DFT results

Crystal  Symmetry  Case  Functional  Remark  a [angstrom]  b-axis lattice constant [angstrom]  Lattice constant c [angstrom]  Average of the 4 shortest interatomic distances from the doping site [angstrom]  Lattice volume change on a per-atom basis [%]
Mn2Ta2O7  C2/m  V substituting for Ta, 1 in 6  DFT-r2SCAN  not the ground state  6.577  8.916  5.311  1.744  -2.051